ilmenite-type ZnSiO3 [R-3], Pt substituting for Zn, 7.14% Pt by DFT (r2SCAN) => net spin moment of the cell 2 μB, largest spin moment on one atom 1.277 μB
Mn₄Al₃, (001) thin film, slab thickness ca. 10 Å, Miller indices {100} referred to the underlying cubic lattice by hybrid DFT (HSE06) => work function 3.23 eV
L21 MnCo₂Ge, Pt on the Ge site (Pt_Ge), 1 out of 8 by DFT (r2SCAN) => density of states within about 0.4 eV of the Fermi level 0.463 states/eV per atom, spin polarisation near the Fermi level 24.75 %, net spin moment of the cell 42.56 μB, largest spin moment on one atom 3.338 μB
Pd₅BiSe₂, In on the Bi site (In_Bi) in a sheet, 1 out of 4 by BEEF-vdW => density of states within about 0.4 eV of the Fermi level 0.577 states/eV per atom
silver(II) sulfate [P-1], neutral O interstitial (Oᵢ), 36-site supercell, all Δμ = 0 relative to the elemental phases by hybrid DFT (HSE06) (remark: doubtful: it includes the strain energy of another functional's geometry) => formation energy 1.65 eV
Pd₅Cu₄ [I4/mmm], (110) surface, 5.7-Å-thick slab by DFT-PBEsol => work function 5.11 eV
RuFeIrSi [F-43m], Au on the Ru site (Au_Ru), with 25% gold by TM => density of states within about 0.4 eV of the Fermi level 0.807 states/eV per atom, spin polarisation near the Fermi level -55.13 %, net spin moment of the cell 15.31 μB, largest spin moment on one atom 2.955 μB
Sr₂SnPbH₁₂ [R-3] by DFT (LDA) (remark: doubtful: it includes the strain energy of another functional's geometry) => energy of mixing from SrPbH6 and SrSnH6 in the R-3 structure 1.352 meV/atom
V₃WRu₂ [Cmmm] by hybrid DFT (HSE06) (remark: doubtful: it includes the strain energy of another functional's geometry) => formation energy -0.35 eV per atom
Mg6In2N [Fm-3m], (111) surface, 20.4 Å film by r2SCAN+D3(BJ)-ATM+SOC => surface energy 0.77 J/m²
ScZrP₂ [P4/mmm], (110) surface, 5.2-Å-thick slab by DFT (r2SCAN) => density of states within about 0.2 eV of the Fermi level 0.337 states/eV per atom
TbScGe [I4/mmm], (001) surface, 7.7 Å film by HSE12s => density of states within about 0.2 eV of the Fermi level 0.573 states/eV per atom, spin polarisation near the Fermi level 73.30 %, largest spin moment on one atom 6.251 μB